First-principles data

scheelite-type SrMoO4 (I41/a) by HSE06 hybrid DFT → calculated largest energy gap near the Fermi level 5.213 eV, calculated energy of the lowest unoccupied state relative to the highest occupied state 5.213 eV
Ca2BiSbO6 (R-3), point defect W_Sb, substitution level 1/4 by r2SCAN meta-GGA → lattice parameter along the a axis 5.885 angstrom, lattice parameter c 14.02 angstrom, mean distance between the dopant and its 6 nearest neighbours 1.974 angstrom, atomic volume change ΔΩ/Ω0 -0.487 %
In2AlSb3 (Imm2), (010) surface, 6.8 Å film by r2SCAN meta-GGA → E_vac − E_CBM 4.40 eV
Ta3TiC4, (11-20) thin film, around 8 Å thick, {110} surface in the parent cubic setting by r2SCAN meta-GGA → E_vac − EF 3.87 eV
SrMg2H6 (P-31m), point defect Ca_Mg, substitution level 1/6 by HSE06 hybrid DFT → lattice parameter along the a axis 5.275 angstrom, lattice parameter c 5.117 angstrom, mean distance between the dopant and its 6 nearest neighbours 2.190 angstrom, atomic volume change ΔΩ/Ω0 5.333 %
(001)-oriented V11Pt surface (Immm), film thickness 6.2 Å by HSEsol → E_vac − EF 4.92 eV
Mg2C (Fm-3m), point defect Pd_Mg, 2.5% Pd substitution by DFT (PBEsol) (remark: doubtful: the moment doesn't fit the electron count, so bands are partly filled on this k-mesh) → total spin magnetic moment of the cell 1.283 μB, largest atomic spin magnetic moment 0.231 μB
Cu2MoSe4 (I-42m), nanosheet, 1L by rVV10 → calculated minimum vertical band gap 1.240 eV
(100)-oriented AgCu surface (P4/nmm), film thickness 8.5 Å by HSE06 hybrid DFT (remark: doubtful: it includes the strain energy of another functional's geometry) → surface energy γ 1.09 J/m^2
(001)-oriented BiAsS3 surface (Pnma), film thickness 19.5 Å by HSE06 hybrid DFT → average distance from each atom to its closest neighbor 2.418 angstrom, separation of the film's two opposite outermost atomic planes 18.57 angstrom, shortest interatomic distance 2.275 angstrom
Sr2Cu4GeAs3 (P-4m2), neutral point defect N_i, calculated in a cell of 30 atoms by r2SCAN meta-GGA → density of states within about 0.4 eV of the Fermi energy 0.299 states/eV per atom
Sr2Cu3Al6, (10-10) film, about 13 Å thick (on the ordered crystal's own axes), with Au for the outermost Cu by r2SCAN meta-GGA → density of states within about 0.2 eV of the Fermi energy 0.374 states/eV per atom
(100)-oriented Pt8Ni surface (I4/mmm), film thickness 4.1 Å by GAM (remark: doubtful: it includes the strain energy of another functional's geometry) → surface energy γ 1.84 J/m^2
α′-Ga2S3 (Cc) by DFT (PBEsol) → median of the optical transition energies 5.745 eV
(100)-oriented CaMg5Ag2 surface (Immm), film thickness 7.2 Å by HSE06 hybrid DFT (remark: doubtful: it includes the strain energy of another functional's geometry) → surface energy γ 0.73 J/m^2
NiCuSb2 (P-3m1) by r2SCAN meta-GGA → density of states within about 0.2 eV of the Fermi energy 0.357 states/eV per atom, ⟨vF⟩ 7.716 10⁵ m/s